Computed values

Q: What does r2SCAN+rVV10 with HSE06 band edges give for a F substitutional on O in triclinic C$_{10}$H$_{6}$N$_{2}$O$_{4}$ in #2 (2i site at (0.29, 0.43, 0.92)) (remark: further charges may be stable)?
A: The no. of unpaired e⁻ (charge +1) is 0.00, the no. of unpaired e⁻ (charge 0) is 1 and the no. of unpaired e⁻ (charge -1) is 0.00.